MACE-MPA-0 (machine-learned potential) run on ordered Ga0.8Al0.2P0.8As0.2 [Imm2], +1.6% (010) biaxial strain, out-of-plane dimension fixed finished: E_strain = 6.399 meV/atom, average in-plane stress (tensile positive) = 2.893 GPa
DFT (r2SCAN) run on Cs2Ac2SeS3 [Pm], +1.6% uniaxial strain along [100] finished: E_strain = 1.510 meV/atom, uniaxial stress (tension positive) = 0.843 GPa